HSE06+D3(BJ) predicts that a neutral Li interstitial in TiP2S6 (R3) (36-atom cell, from the pure elements) (remark: doubtful: it includes the strain energy of another functional's geometry) has a formation energy of -2.33 eV.
DFT-HSE06 gives the neutral v(Ni) defect in AgLaNiSi₂ (P4/nmm) (supercell size: 30 atoms, reference: pure elements) (remark: doubtful: it includes the strain energy of another functional's geometry) a formation energy of 2.56 eV.
MACE-MPA-0 (machine-learned potential) gives a neutral N interstitial in Ta3W (P4/mmm) (32-atom cell, W-rich) a formation energy of -1.93 eV.
BLYP gives the neutral Oᵢ defect in CaSbSn₂ (P4/mmm) (supercell size: 32 atoms, reference: pure elements) (remark: doubtful: it includes the strain energy of another functional's geometry) a formation energy of -2.04 eV.
DFT-r2SCAN predicts that a neutral O vacancy in CdCoC2O6 (R-3) (40-atom cell, from the pure elements) has a formation energy of 4.62 eV.
SevenNet-l3i5 (machine-learned potential) predicts that the neutral v(Al) defect (site 1 of 2) in Al₅GaP₆ (P31m) (supercell size: 36 atoms, reference: pure elements) has a formation energy of 3.85 eV.
DFT-PBEsol gives the neutral Cᵢ defect in BiGeSe₂Y₄ (P2/m) (supercell size: 32 atoms, reference: pure elements) a formation energy of 2.12 eV.
DFT-r2SCAN predicts that the neutral v(La) defect in Al₂C₂La (P-3m1) (supercell size: 30 atoms, reference: pure elements) has a formation energy of 2.63 eV.
DFT-r2SCAN gives the neutral v(As) defect in AsC₂Hf₄Sn (P-6m2) (supercell size: 32 atoms, reference: pure elements) a formation energy of 2.74 eV.
DFT-HSE06 predicts that the neutral Teᵢ defect in CdHg₄Mg₂Te₇ (Cm) (supercell size: 42 atoms, reference: pure elements) (remark: doubtful: it includes the strain energy of another functional's geometry) has a formation energy of 1.38 eV.
DFT-r2SCAN predicts that the neutral v(Se) defect in MgPb₃S₃Se (R3m) (supercell size: 32 atoms, reference: pure elements) has a formation energy of 2.33 eV.
r2SCAN+SOC gives the neutral v(Au) defect (site 6 of 7) in Au₁₃Cu₃ (Amm2) (supercell of 32 atoms, under copper-rich conditions) (remark: doubtful: it includes the strain energy of another functional's geometry) a formation energy of 0.61 eV.
MS0 predicts that the neutral v(In) defect in a sheet of InNbO₃ (supercell size: 30 atoms, reference: pure elements) (remark: doubtful: it includes the strain energy of another functional's geometry) has a formation energy of 1.21 eV.
DFT-HSE06 gives the neutral Geᵢ defect in BaGe₄Pd₆ (P-6m2) (supercell size: 33 atoms, reference: pure elements) (remark: doubtful: it includes the strain energy of another functional's geometry) a formation energy of 2.50 eV.
DFT-PBEsol predicts that the neutral Mg(Sc) defect in MgPd₆Sc (P4/mmm) (supercell size: 32 atoms, reference: pure elements) has a formation energy of 1.65 eV.
r2SCAN+D3(BJ) predicts that the neutral Geᵢ defect in Ge₃Mo₂ (C2/m) (supercell of 30 atoms, under molybdenum-rich conditions) (remark: doubtful: it includes the strain energy of another functional's geometry) has a formation energy of 0.21 eV.
DFT-r2SCAN gives the neutral Sr(K) defect in K₂N₆NiO₁₂Sr (Fm-3) (supercell size: 44 atoms, reference: pure elements) (remark: doubtful) a formation energy of -1.31 eV.
DFT (LDA) gives the neutral Hᵢ defect in MnSc₂Si₂Ti (P-4m2) (supercell size: 24 atoms, reference: pure elements) (remark: doubtful: it includes the strain energy of another functional's geometry) a formation energy of -1.02 eV.
DFT-r2SCAN gives a neutral Ir vacancy in IrRh (R-3m) (32-atom cell, Rh-rich) (remark: doubtful) a formation energy of 1.67 eV.
DFT-r2SCAN gives the neutral v(Ag) defect in Ag₂Pt₃ (R-3m) (supercell of 35 atoms, under platinum-rich conditions) a formation energy of 0.80 eV.
OFR2 predicts that a neutral W-on-V antisite in VW3 (Fm-3m) (32-atom cell, W-rich) (remark: doubtful: it includes the strain energy of another functional's geometry) has a formation energy of -0.17 eV.
r2SCAN+rVV10 gives the neutral Bᵢ defect in CuNi₃ (I4/mmm) (supercell of 32 atoms, under nickel-rich conditions) (remark: doubtful: it includes the strain energy of another functional's geometry) a formation energy of -0.25 eV.
r2SCAN+D3(BJ) predicts that the neutral v(S) defect in Cd₅S₄Se (I-4) (supercell size: 30 atoms, reference: pure elements) has a formation energy of 3.15 eV.
r2SCAN+D3(BJ)-ATM predicts that the neutral Zn(Cd) defect (6-fold site) in Cd₃O₈Sn₂Zn (Imm2) (supercell size: 28 atoms, reference: pure elements) has a formation energy of -0.73 eV.